DFT results

the gas-phase oxidative addition IrCp(CO) + HBr → IrHCpBr(CO)
functional: PBE0-D3(BJ)//ωB97X-D3(BJ)
remark: the same calculation in ωB97M-V missed its lab check on transition metals' reaction enthalpies; strong spin-orbit coupling is left out
ΔH of reaction at 298 K: -260.2 kJ mol⁻¹

a single Mn adatom on Cu(110) under 3% of biaxial tension
functional: RPBE
remark: not checked against measurements; the adatom is metastable, as it's lower once it enters or rearranges the surface
hopping diffusion barrier E_hop along the lowest-barrier direction: 0.117 eV
adatom migration barrier for hopping in the second most favourable direction: 1.006 eV
E_a (exchange mechanism, adatom with surface atom): 0.188 eV

reaction Ru(C6H6)(chd)* → Ru(chd)* + C6H6* on Ru(10-15) precovered with 1.2 chd per nm², 1.69 nm² cell, chd: 1,3-cyclohexadiene
functional: optB88-vdW//rev-vdW-DF2
remark: the same calculation in rev-vdW-DF2 missed its lab check on clean surfaces' barriers; DFT didn't follow the whole path
transition-state energy relative to the gas-phase reactant: -2.90 eV

alpha-quartz silica, v_{O}-v_{O}, M_tot = 1 μ_B at q = +1, M_tot = 0 μ_B at q = 0, metastable state at q = 0
functional: r2SCAN
remark: one charge is never the lowest (negative U); such values missed their lab check
ΔE_rel at q = +1, initial geometry q = 0: 1.27 eV
Huang–Rhys factor on the q = +1 potential energy surface, starting from the q = 0 structure: 29
effective vibrational energy ħΩ of the charge +1 state along the +1/0 configuration coordinate: 36 meV
ΔE_rel at q = 0, initial geometry q = +1: 1.26 eV
Huang–Rhys factor on the q = 0 potential energy surface, starting from the q = +1 structure: 26
effective vibrational energy ħΩ of the charge 0 state along the +1/0 configuration coordinate: 41 meV

dissociation of adsorbed Mo(CH2CHCHCH2)3 into adsorbed Mo(CH2CHCHCH2)2(CH2CHCCH2) and H on Mo(110)
functional: r2SCAN+rVV10//rev-vdW-DF2
remark: the same calculation in rev-vdW-DF2 missed its lab check; the barrier may be far too high, as the path may not begin at the reactant's lowest pose
forward barrier E_a,fwd, referenced to the adsorbed reactant: 1.00 eV

aqueous-phase reaction of F⁻/NH4⁺ with the low-k OSG model cluster Si(OSiH3)2(OH)–CH3 that breaks the Si–C bond, 3 more waters included explicitly, 1 mol dm⁻³ etchant with its components already associated, proceeds directly with no adduct
functional: ωB97M-V/C-PCM//B3LYP-D4
remark: this method missed its lab check
G_rel of the reactant complex (RC) at 25 °C, with the infinitely separated reactants set to zero: 20.4 kJ mol⁻¹
Gibbs energy of the transition state relative to the separated reactants (Si-F forming, Si-C breaking and H transfer, 25 °C): 181.5 kJ mol⁻¹
ΔG(separated reactants → product complex) at 25 °C: -61.5 kJ mol⁻¹

parallel bilayer of H-WTe2 on HfS2 in AbC AbA stacking, stacking notation starts at the bottom, capitals mark anions, common in-plane lattice imposed on the layers
functional: LDA
remark: not checked against measurements; rough, as the gap is nearly or fully closed
valence band edge referenced to the upper vacuum level: -5.003 eV
conduction-band minimum (CBM) measured from the upper-surface vacuum level: -5.008 eV

NiSi2 (nickel disilicide) in #225, Cu impurity, element-rich limits at μ_i = μ_i(pure element) or where a vacancy formation energy reaches zero, other compounds neglected
functional: optB86b-vdW on r2SCAN geometries
remark: the same calculation in r2SCAN missed its lab check; this route is in doubt
Ni-rich equilibrium activation enthalpy of diffusion via V_Ni, with its most stable site as the zero of energy: 7.71 eV
equilibrium activation energy for diffusion by the Ni vacancy mechanism, relative to its most stable site (Si-rich limit): 5.25 eV

tetragonal (P42/nmc) ZrO2 with Nd on 6.25% of the cation sites and compensating vacancies on 1.56% of the O sites, clamped to the polar phase's (111) plane at +2% biaxial strain, in its own lowest orientation, one quasi-random Zr30Nd2O63 cell
functional: r2SCAN+rVV10
remark: this method missed its lab check; the tetragonal cell is distorted, and is tetragonal only on average; linear only in small fields
orientationally averaged static dielectric constant, clamped cell: 58.2
static κ normal to the film at fixed strain, fourfold axis about 55° off the film normal: 36.8
lowest principal static dielectric constant at constant strain: 20.9
intermediate principal low-frequency dielectric constant at constant strain, ionic plus electronic: 35.7
highest principal static relative permittivity at constant strain: 117.9

F on O's site in amorphous Ga2O3, at an O site originally bonded to Ga at 1.82 Å, Ga at 1.84 Å, Ga at 1.89 Å
functional: HSE06 (relaxed in HSE06)
remark: a learned potential made the glass; not checked against measurements; one site in one model
Fermi level, counted upwards from the conduction band minimum, at which the ion takes two electrons and parts into a neutral O vacancy and a distant ion (charge +1): -0.18 eV

RhAl (rhodium aluminide) in #221, lanthanum diffusion via vacancies, occupying the Al lattice site, associated with a missing Al atom
functional: PBEsol on r2SCAN geometries
remark: not checked against measurements; an upper bound; activation energies built on it missed their lab check
3D migration barrier: 2.09 eV
peak energy of the highest impurity–vacancy exchange step, measured from the most strongly bound impurity–vacancy pair: 0.25 eV

amorphous In-Ga-Zn oxide (In:Ga:Zn = 1:4:1), Ga atom (with a share of the trapped electrons; neighbours O at 1.88, 1.95 and 1.97 Å; nearest metal In at 2.91 Å; 1.35 Å from the defect) at an O vacancy with one H 2.6 Å away (charge -1; as H on metal; the missing O was bonded to 1 In and 2 Ga; the metals nearest to the vacant site are Ga at 1.4 Å, In at 1.9 Å, Ga at 2.1 Å, Zn at 3.1 Å and Ga at 3.4 Å)
functional: r2SCAN
remark: a learned potential made the glass; metals trap two of the electrons, and in HSE06 such forms are almost never as stable as charge +1
s-electron gain inside the atomic sphere vs. the same atom with no defect: 0.14